First-principles data

Fm-3m MgS(100) with a Pnma Sn$_{2}$S$_{3}$(001) overlayer; r²SCAN+rVV10 with HSE06 band edges; valence band offset (film relative to the substrate) 0.67 eV; conduction band offset (film relative to the substrate) -1.94 eV
P-4m2 AlGaAs$_{2}$(001) [zincblende (100)] with an I-42d ZnGeAs$_{2}$(100) overlayer, coincidence cell 3; DFT-HSE06 (remark: not checked against measurements); valence band offset (film relative to the substrate) 0.33 eV; conduction band offset (film relative to the substrate) -0.39 eV
Pca2$_{1}$ HfO$_{2}$(100) with an I-42m Zr$_{3}$GeO$_{8}$(001) overlayer; r²SCAN+rVV10 with HSE06 band edges; valence band offset (film relative to the substrate) -0.21 eV; conduction band offset (film relative to the substrate) -0.54 eV
Fdd2 Ba$_{3}$P$_{4}$(010) with an I-42d CuBSe$_{2}$(110) overlayer; r²SCAN+rVV10 with HSE06 band edges; valence band offset (film relative to the substrate) -0.74 eV; conduction band offset (film relative to the substrate) 0.53 eV
P4/ncc Sr3SiO5(101) on F-43m InSb(110); r²SCAN+rVV10 with HSE06 band edges; valence band offset (film relative to the substrate) -2.71 eV; conduction band offset (film relative to the substrate) 2.81 eV
I-4 InPS$_{4}$(100) with a Fm-3m BaO(100) overlayer; r²SCAN+rVV10 with HSE06 band edges; valence band offset (film relative to the substrate) 1.48 eV; conduction band offset (film relative to the substrate) 1.24 eV
Pnma Sb2Se3(101) on P63/mmc YSF(10-10); r²SCAN+rVV10 with HSE06 band edges; valence band offset (film relative to the substrate) 1.14 eV; conduction band offset (film relative to the substrate) -1.05 eV
I-42d ZnSnSb$_{2}$(100) with a Fm-3m MgSe(100) overlayer; r²SCAN+rVV10 with HSE06 band edges; valence band offset (film relative to the substrate) -1.31 eV; conduction band offset (film relative to the substrate) 0.86 eV
P-4m2 InGaAs$_{2}$(001) [zincblende (100)] with an I-4 InPS$_{4}$(100) overlayer; r²SCAN+rVV10 with HSE06 band edges; valence band offset (film relative to the substrate) -2.17 eV; conduction band offset (film relative to the substrate) 0.73 eV
Fm-3m Rb2SnCl6(111) on Fm-3m PbS(111); r²SCAN+rVV10 with HSE06 band edges; valence band offset (film relative to the substrate) -3.64 eV
Fm-3m Li2O(111) on R-3 Te4O9(0001); r²SCAN+rVV10 with HSE06 band edges; valence band offset (film relative to the substrate) 1.74 eV; conduction band offset (film relative to the substrate) 4.78 eV
C2/c Ta$_{2}$O$_{5}$(100) with a F-43m SiC(110) overlayer; r²SCAN+rVV10 with HSE06 band edges; valence band offset (film relative to the substrate) 2.00 eV; conduction band offset (film relative to the substrate) -0.46 eV
P4/nmm SnO(001) on Pbam Bi2Al4O9(010); r²SCAN+rVV10 with HSE06 band edges; valence band offset (film relative to the substrate) 2.07 eV; conduction band offset (film relative to the substrate) -1.54 eV
F-43m AlAs(110) on P-4m2 Ga2AsP(100) [zincblende (110)]; r²SCAN+rVV10 (remark: not checked against measurements); valence band offset (film relative to the substrate) -0.30 eV; conduction band offset (film relative to the substrate) -0.02 eV
F-43m GaAs(110) with a Pbam Bi$_{2}$Al$_{4}$O$_{9}$(010) overlayer; r²SCAN+rVV10 with HSE06 band edges; valence band offset (film relative to the substrate) -2.59 eV; conduction band offset (film relative to the substrate) -0.03 eV
Pnma MoO3(100) on Pnma Na2S5(011); r²SCAN+rVV10 with HSE06 band edges; valence band offset (film relative to the substrate) -2.29 eV; conduction band offset (film relative to the substrate) -1.87 eV
P2$_{1}$3 FeSi(110) with a P4$_{2}$/m PdS(101) overlayer; r²SCAN+rVV10 with HSE06 band edges; valence band offset (film relative to the substrate) -0.36 eV; conduction band offset (film relative to the substrate) -0.93 eV
I-42d ZnSnAs2(110) on I-42d CuGaTe2(110); r²SCAN+rVV10 with dielectric-dependent hybrid r²SCAN band edges (remark: not checked against measurements); valence band offset (film relative to the substrate) -0.19 eV; conduction band offset (film relative to the substrate) -0.70 eV
P-4m2 AlGaAs$_{2}$(100) [zincblende (110)] with a Fddd Ag$_{2}$SeO$_{4}$(011) overlayer; r²SCAN+rVV10 with HSE06 band edges; valence band offset (film relative to the substrate) -1.91 eV; conduction band offset (film relative to the substrate) -1.63 eV
F-43m BN(110) with a Pnna BiTaO$_{4}$(010) overlayer; r²SCAN+rVV10 with HSE06 band edges; valence band offset (film relative to the substrate) 1.92 eV; conduction band offset (film relative to the substrate) 0.34 eV
R-3m KDyS$_{2}$(0001) with a P6$_{3}$/mmc WS$_{2}$(0001) overlayer; r²SCAN+rVV10 with HSE06 band edges (remark: 4f levels left out); valence band offset (film relative to the substrate) -0.62 eV; conduction band offset (film relative to the substrate) -2.28 eV
I-42d ZnGeAs2(100) on I-42d SiO2(001); r²SCAN+rVV10 with HSE06 band edges; valence band offset (film relative to the substrate) 4.66 eV; conduction band offset (film relative to the substrate) -2.15 eV
F-43m ScNiSb(110) on I41/amd TiO2(101); r²SCAN+rVV10 with HSE06 band edges; valence band offset (film relative to the substrate) 3.49 eV; conduction band offset (film relative to the substrate) 0.26 eV
Im-3 IrP$_{3}$(110) with a F-43m GaP(110) overlayer; r²SCAN+rVV10 with HSE06 band edges; valence band offset (film relative to the substrate) -1.55 eV; conduction band offset (film relative to the substrate) -0.03 eV